Simulation summary

Formula & Symmetry & System & measured & Functional & Remark & Result \\
\hline
tetragonal Pd₃SiSr & P4/nmm & V_Sr×, relative to the pure elements, supercell of 40 atoms & - & HSE06 hybrid DFT & doubtful: it includes the strain energy of another functional's geometry & formation energy 4.20 eV \\
tetragonal CSn₂Y₄(100) & I4/mmm & slab thickness = 7.1 Å & - & DFT (PBEsol) & - & work function 3.24 eV \\
ScMo3Fe8 & P3m1 & - & - & DFT-LDA & doubtful & density of states within about 0.4 eV of the Fermi level 1.481 states/eV per atom; spin polarisation near the Fermi level -1.62 %; largest spin moment on one atom 1.373 μB \\
tetragonal CHfNZr & I4̄m2 & P_C, sublattice concentration 1/8 & - & optB88-vdW & doubtful: it includes the strain energy of another functional's geometry & substitution energy 1.50 eV \\
Na2Fe2OSe2 & I4/mmm & (100) surface, 4.0 Å film & - & HSE06 hybrid DFT & - & net magnetic moment 1.14 μB/atom \\
wurtzite SZn & P6₃mc & - & band gap 3.91 eV (2H, 2 K, gap at Gamma) & GW (G0W0 from HSE06) & - & calculated widest gap near the Fermi level 3.816 eV; calculated gap between filled and empty levels 3.816 eV \\
LiNaPb2BrCl5 & P1 & - & - & r2SCAN meta-GGA & doubtful & mean electron effective mass 1.16 m_e \\
orthorhombic AlCsSe₂(110) & Ama2 & slab thickness = 8.3 Å & - & N12-SX & - & electron affinity 2.15 eV \\
L12 Fe₃Ga & - & - & Fe3Ga (Fm-3m): ordered moment 1.5 μB (for Fe, 298 K, site A) & HSE12 & - & largest spin moment on one atom 3.120 μB \\
cubic Ca₂FN & Fd3̄m & - & - & r2SCAN+D3(BJ) & doubtful & hole mass (harmonic mean over directions) 3.010 m_e \\
rock-salt PbSe & Fm-3m & Li substituting for Pb, 1 in 16 & - & r2SCAN+SOC & doubtful: it includes the strain energy of another functional's geometry & substitution energy -0.51 eV \\
trigonal Au₂LaMgZn₂(101̄0) & P3̄m1 & slab thickness = 11.6 Å & - & r2SCAN meta-GGA & - & mean distance to the nearest neighbour 2.724 Å; distance between the film's outermost nuclei 10.41 Å; shortest distance between two atoms 2.517 Å \\
orthorhombic Ba₃Ge₂Pt₈Sb₆Sr & Fmm2 & - & - & DFT (PBEsol) & - & density of states within about 0.4 eV of the Fermi level 0.490 states/eV per atom \\
monoclinic As₂AuIn & C2/m & In_As×, relative to the pure elements, supercell of 36 atoms & - & PET-OMAD-S (machine-learned potential) & - & formation energy 0.50 eV \\
tetragonal Cl₄Cu₂Zn & I4̄2m & - & - & DFT (PBEsol) & - & mean electron effective mass 0.32 m_e \\
tetragonal CaNi₄Sn₆(001) & I4̄2m & slab thickness = 4.7 Å & - & DFT (PBEsol) & - & calculated band gap 0.00 eV \\
Na6AsBi & P-6m2 & - & - & PET-MAD-S 1.6 (machine-learned potential) & - & elastic constant C44 6.52 GPa; Poisson's ratio (Hill average) 0.288; longitudinal speed of sound in a polycrystal 3.266 km/s; transverse speed of sound in a polycrystal 1.782 km/s; elastic Debye temperature 195.5 K \\
hexagonal BaNiO₃(112̄0) & P6₃mc & slab thickness = 11.2 Å & - & DFT (PBEsol) & - & electron affinity 4.08 eV \\
monoclinic GaLa₂Pt(100) & P2₁/m & slab thickness = 5.7 Å & - & DFT (PBEsol) & - & surface energy 0.84 J/m2 \\
orthorhombic Cu₃GaSr₄ & Pmm2 & Sn_Cu (site 2 of 3), sublattice concentration 1/12 & - & r2SCAN meta-GGA & - & substitution energy -1.46 eV \\
tetragonal GePt₂ & I4/mmm & V_Ge×, periodic cell with 24 atoms & - & r2SCAN meta-GGA & - & mean outward shift of the defect site's first shell of neighbours -0.082 Å; largest shift of a host atom 0.083 Å \\
LaAuBi & P63/mmc & neutral Au vacancy, 36-atom cell & - & r2SCAN+rVV10 & doubtful & net spin moment of the cell 0.333 μB; largest spin moment on one atom 0.032 μB \\
W4Co8NiPt3 & I4/mmm & - & - & r2SCAN meta-GGA & - & calculated band gap 0.00 eV \\
tetragonal Ba₇Bi₂GaO₂(100) & I4/mmm & slab thickness = 7.9 Å & - & r2SCAN meta-GGA & - & work function 2.44 eV \\